When O3 adsorbed on the Ir(111) surface precovered with 5.8 × 10^14 O atoms/cm² (cell cross-section 1.03 nm^2) is calculated with rev-vdW-DF2 (remark: an adsorbed state may be short-lived; it may split as it lands), the minimum bond length from adsorbed-species oxygen to surface iridium is 1.98 Å and the maximum O–O bond distance in the adsorbate is 1.44 Å.